Calculated properties

| Compound | Case | Theory | Remark | 0 K bond dissociation energy [eV] |
|---|---|---|---|---|
| the gas-phase dissociation Co(EtCp)F → CoF + EtCp | - | B2GP-PLYP-D3(BJ)//ωB97X-D3(BJ) | not checked against measurements; a ground state's spin is unsure | 3.69 |
| reaction GaCl2(NiPr2)(g) → GaCl(NiPr2)(g) + Cl(g) | - | B2GP-PLYP-D3(BJ)//ωB97X-D3(BJ) | not checked against measurements | 4.33 |
| gas-phase dissociation ZnEt2(OH2) → ZnEt2 + H2O | - | CCSD(T)//ωB97X-D3(BJ) | not checked against measurements | 0.24 |
| gas-phase dissociation Pt(OH)(dmap) → Pt(OH) + dmap | dmap: 1-dimethylamino-2-propoxo | r2SCAN-D4//ωB97X-D3(BJ) | not checked against measurements | 3.96 |
| the gas-phase dissociation SiEt(NMe2)2 → SiEt(NMe2) + NMe2 | - | CCSD(T)//ωB97X-D3(BJ) | not checked against measurements | 2.26 |
| gas-phase dissociation BMe2(acac) → BMe(acac) + CH3 | acac: acetylacetonato | B2GP-PLYP-D3(BJ)//ωB97X-D3(BJ) | not checked against measurements | 2.26 |
| the gas-phase dissociation SbH2(NEt2) → SbH(NEt2) + H | - | PBE0-D3(BJ)//ωB97X-D3(BJ) | not checked against measurements | 2.51 |
| gas-phase dissociation PhPO3H2 → C6H6O2P (SMILES O=[P](O)c1ccccc1) + OH | parent molecule: phenylphosphonic acid | CCSD(T)//ωB97X-D3(BJ) | not checked against measurements | 5.09 |
| gas-phase dissociation Sc(NH2)(NEtMe)2 → Sc(NH2)(NEtMe) + NEtMe | - | B2GP-PLYP-D3(BJ)//ωB97X-D3(BJ) | not checked against measurements | 3.79 |
| the gas-phase dissociation YCp2H → YCpH + Cp | - | ωB97M-V//ωB97X-D3(BJ) | not checked against measurements | 4.70 |
| gas-phase dissociation Sb(OH)(OiPr)2 → Sb(OiPr)2 + OH | - | r2SCAN-D4//ωB97X-D3(BJ) | not checked against measurements | 3.74 |
| the gas-phase dissociation PtMe3(NH2) → PtMe2(NH2) + CH3 | - | CCSD(T)//ωB97X-D3(BJ) | not checked against measurements | 2.08 |
| the gas-phase dissociation SnMe2(tBu) → SnMe(tBu) + CH3 | - | CCSD(T)//ωB97X-D3(BJ) | not checked against measurements | 1.72 |
| the gas-phase dissociation Ni(Me-amd)2 → Ni(Me-amd) + Me-amd | Me-amd: N,N'-dimethylacetamidinato | ωB97M-V//ωB97X-D3(BJ) | not checked against measurements | 3.60 |
| gas-phase dissociation GaMe2(tBu) → GaMe(tBu) + CH3 | - | CCSD(T)//ωB97X-D3(BJ) | not checked against measurements | 3.21 |